Crystal; System; Functional; Remark; Impurity–vacancy binding energy with a neighboring V_Hf (positive values mean attraction) [eV]
substitutional Nb on the Hf site in amorphous Hf41Si11N48; mean over sites; RPBE on r2SCAN geometries; "not checked against measurements; a learned potential made the glass; sites were chosen for an easy hop of the host's atom"; -0.28